DFT results

Crystal	Symmetry	Method	Density of states effective mass for electrons [m_0]	Effective density of states at the conduction band edge at 300 K [per cm³]	Spacing of the two lowest conduction bands in the spin channel of the CBM [eV]	Effective hole mass [m_0]	Density-of-states mass m_d* for holes [m_0]	Valence band effective density of states N_v at 300 K [per cm³]
Cu2PuO2(PO4)2	C2/m	r2SCAN	12	1.1e+21	0.12	4.2	5.8	3.5e+20
TcBr3	Pmmn	r²SCAN+rVV10	4.4	2.3e+20	0.00	22	14	1.4e+21